When O atom adsorbed on Ir(111) at a CH precoverage of 3.9 nm⁻² (supercell area of 1.03 nm²) is calculated with rev-vdW-DF2, the q_Bader(ads) is -0.76 e, the change in surface work function after adsorption is 0.08 eV and the maximum harmonic vibrational wavenumber of the adsorbate is 500 cm⁻¹.
We ran r²SCAN+rVV10 on the NH3/GaN(10-10) adsorption system with a bare substrate (non-dissociative adsorption, θ = 1.01 nm⁻²) and found that its total Bader charge summed over the adsorbate atoms, net of nuclear charge is 0.10 e and its vacuum level shift ΔE_vac due to adsorption is -0.92 eV.
We ran rev-vdW-DF2 on cyclo[CH2CH2CH2CH2CH] adsorbed on Mo/N-terminated β-Mo2N(001) and found that its q_Bader(ads) is -0.40 e, its work function change upon adsorption at one adsorbate per 1.08 nm² is -0.50 eV and its maximum harmonic vibrational wavenumber of the adsorbate is 2997 cm⁻¹.
We ran rev-vdW-DF2 on W(N(CH3)2)2 adsorbed on Si-terminated tetragonal WSi2(112) and found that its q_Bader(ads) is -1.09 e, its work function change upon adsorption at one adsorbate per 1.24 nm² is -1.05 eV and its maximum harmonic vibrational wavenumber of the adsorbate is 3021 cm⁻¹.
We ran rev-vdW-DF2 on CCHCHCHC on Al/Ir-terminated IrAl(110) and found that its q_Bader(ads) is -1.12 e, its work function change upon adsorption at one adsorbate per 1.02 nm² is -0.73 eV and its maximum harmonic vibrational wavenumber of the adsorbate is 3071 cm⁻¹.
When SiH3 adsorbed on Si-terminated tetragonal MoSi2(112) precovered with 7.3 O per nm² (1.24 nm² cell) is calculated with rev-vdW-DF2 (remark: the surface itself rearranges; the layer rearranges into a lower form than its reference; the layer has a lower arrangement that the search missed; may include a further rebuilding of the surface), the q_Bader(ads) is 0.11 e, the change in surface work function after adsorption is -0.01 eV and the maximum harmonic vibrational wavenumber of the adsorbate is 2164 cm⁻¹.
When SiCl2OCH(CH2N(CH3)2)(CH3) adsorbed on Ni/Si-terminated NiSi(111) is calculated with rev-vdW-DF2, the q_Bader(ads) is -0.16 e, the work function change upon adsorption at one adsorbate per 1.54 nm² is -0.52 eV and the maximum harmonic vibrational wavenumber of the adsorbate is 3066 cm⁻¹.
We ran r²SCAN+rVV10 on hexafluorobutadiene adsorbed on bare α-Al2O3(0001) (non-dissociative adsorption, θ = 0.73 nm⁻²) and found that its total Bader charge summed over the adsorbate atoms, net of nuclear charge is -0.35 e and its vacuum level shift ΔE_vac due to adsorption is 0.87 eV.
We ran r²SCAN+rVV10 on BCl3 on the (111) face of fluorinated bixbyite Y2O3 with 3.1 bridging F/nm² (non-dissociative adsorption, θ = 0.52 nm⁻²) and found that its total Bader charge summed over the adsorbate atoms, net of nuclear charge is -0.02 e and its vacuum level shift ΔE_vac due to adsorption is 0.57 eV.
When the Al(N(CH3)2)Cl adsorbate on the Al3Ta(110) slab with a terminating Al layer is calculated with rev-vdW-DF2, the q_Bader(ads) is -0.38 e, the work function change upon adsorption at one adsorbate per 1.4 nm² is -0.11 eV and the maximum harmonic vibrational wavenumber of the adsorbate is 2975 cm⁻¹.
When atomic hydrogen on the bare Pd(111) surface (at an adsorbate coverage of 0.95 per square nanometre) is calculated with r²SCAN+rVV10, the total Bader charge summed over the adsorbate atoms, net of nuclear charge is -0.11 e, the Φ(with adsorbate) − Φ(without adsorbate) is 0.01 eV and the adsorbate magnetic moment, Hirshfeld spin analysis, magnitude is 0.00 μB.
We ran r²SCAN+rVV10 on EtI adsorbed on amorphous SiO2 with 4.1 F per nm² (non-dissociative adsorption, θ = 0.69 nm⁻²) (remark: one small patch, and a learned potential made the glass; the surface is metastable, as it has a lower form) and found that its total Bader charge summed over the adsorbate atoms, net of nuclear charge is 0.04 e and its vacuum level shift ΔE_vac due to adsorption is 0.02 eV.
When cyclo[CCCHCHCH] adsorbed on Al/Sc-terminated Al3Sc(111) precovered with 13.8 Al per nm² (supercell area of 1.16 nm²) is calculated with rev-vdW-DF2 (remark: the surface itself rearranges; an adsorbed state may be short-lived), the q_Bader(ads) is -2.29 e, the change in surface work function after adsorption is -0.36 eV and the maximum harmonic vibrational wavenumber of the adsorbate is 3126 cm⁻¹.
When HfCl4 adsorbed on hydroxylated monoclinic ZrO2(001), with 7.5 bridging OH per nm² (coverage 0.93 per nm², intact) is calculated with r²SCAN+rVV10, the total Bader charge summed over the adsorbate atoms, net of nuclear charge is -0.11 e and the vacuum level shift ΔE_vac due to adsorption is 1.04 eV.
We ran r²SCAN+rVV10 on SiH2(NEt2)2 adsorbed on Si(100)-(2×1), with one H on each dimer atom (non-dissociative adsorption, θ = 0.42 nm⁻²) and found that its total Bader charge summed over the adsorbate atoms, net of nuclear charge is 0.00 e and its vacuum level shift ΔE_vac due to adsorption is -0.19 eV.
We ran rev-vdW-DF2 on Ti(CH3NCH2)(N(CH3)2)3 adsorbed on Al-terminated Al3Ti(110) and found that its q_Bader(ads) is -1.29 e, its work function change upon adsorption at one adsorbate per 1.87 nm² is -0.77 eV and its maximum harmonic vibrational wavenumber of the adsorbate is 3047 cm⁻¹.
We ran rev-vdW-DF2 on BI adsorbed on Mo(321) (remark: some starts fell apart, so it may be short-lived) and found that its q_Bader(ads) is -0.79 e, its work function change upon adsorption at one adsorbate per 1.11 nm² is -0.09 eV and its maximum harmonic vibrational wavenumber of the adsorbate is 530 cm⁻¹.
When Ru/RuAl(100) (adatom, Al-terminated surface, preadsorbed O at 14.0 nm⁻²) (supercell area of 1.07 nm²) is calculated with rev-vdW-DF2 (remark: the surface itself rearranges; an adsorbed atom has sunk below the surface; an adsorbed state may be short-lived; the layer has a lower arrangement that the search missed; may include a further rebuilding of the surface), the q_Bader(ads) is 0.01 e, the change in surface work function after adsorption is 0.13 eV and the maximum harmonic vibrational wavenumber of the adsorbate is 205 cm⁻¹.
We ran r²SCAN+rVV10 on PhSH adsorbed on Ru(0001), with a quarter layer of O in hcp hollows (2×2) (coverage 0.99 per nm², intact) (remark: at best metastable, as a reacted form is lower in r2SCAN+rVV10) and found that its total Bader charge summed over the adsorbate atoms, net of nuclear charge is 0.15 e and its Φ(with adsorbate) − Φ(without adsorbate) is -0.86 eV.
When Hf(NEtMe)4 adsorbed on hydroxylated hexagonal La2O3(0001), with 10.0 OH per nm² (non-dissociative adsorption, θ = 0.83 nm⁻²) is calculated with r²SCAN+rVV10 (remark: one of several forms of this termination; the surface is metastable, as it has a lower form; a bond of the surface opens), the total Bader charge summed over the adsorbate atoms, net of nuclear charge is -0.05 e and the vacuum level shift ΔE_vac due to adsorption is 0.76 eV.
When SiCl4 adsorbed on bare tetragonal SrTiO3(001), SrO-ended (coverage 0.83 per nm², intact) is calculated with r²SCAN+rVV10 (remark: the real surface's reconstruction is left out; a bond of the surface opens), the total Bader charge summed over the adsorbate atoms, net of nuclear charge is -0.10 e and the vacuum level shift ΔE_vac due to adsorption is 1.89 eV.
When PF2O adsorbed on Rh(111) is calculated with rev-vdW-DF2, the q_Bader(ads) is -0.29 e, the work function change upon adsorption at one adsorbate per 1.01 nm² is 0.40 eV and the maximum harmonic vibrational wavenumber of the adsorbate is 981 cm⁻¹.
When Co(cyclo[CCHCHCHCH]) adsorbed on Si-terminated CoSi2(111) is calculated with rev-vdW-DF2, the q_Bader(ads) is -0.58 e, the work function change upon adsorption at one adsorbate per 1.12 nm² is -0.86 eV and the maximum harmonic vibrational wavenumber of the adsorbate is 3144 cm⁻¹.
When Ta(NtBu)(NEt2)3 adsorbed on Si0.5Ge0.5(100)-(2×1), with one H on each dimer atom (non-dissociative adsorption, θ = 0.41 nm⁻²) is calculated with r²SCAN+rVV10 (remark: one random arrangement of the alloy), the total Bader charge summed over the adsorbate atoms, net of nuclear charge is -0.03 e and the vacuum level shift ΔE_vac due to adsorption is -0.16 eV.